Computed values

* freestanding (001)-oriented tetragonal ZrO2 (P42/nmc) thin film with a thickness of 8 cation layers, indexed on a 3.6 × 3.6 × 5.2 Å cell, in-plane lattice relaxed, with areas as cut, bare: one-shot HSE06 on r²SCAN+rVV10 orbitals and geometries (remark: not checked against measurements) energy of the uncleaved crystal above the bulk monoclinic phase (space group P21/c) 96.6 meV per cation
* freestanding (110)-oriented tetragonal Hf0.5Zr0.5O2 (P42/nmc) thin film with a thickness of 6 cation layers, indexed on a 3.6 × 3.6 × 5.2 Å cell, Hf and Zr in alternate planes, with 2 × (O added as a peroxide) on each face per 26 Å² cell: one-shot HSE06 on r²SCAN+rVV10 orbitals and geometries (remark: not checked against measurements) energy of the uncleaved crystal above the bulk monoclinic phase (space group P21/c) 125.9 meV per cation
* freestanding HfO2 membrane with (011) faces and 8 cation layers, derived from the polar oIII polymorph (Pca2_1), polar axis c, with 1 × (O replaced by 2 Cl) on each face per 37 Å² cell: LDA on r²SCAN+rVV10 geometries (remark: not checked against measurements) energy of the uncleaved crystal above the bulk monoclinic phase (space group P21/c) 48.6 meV per cation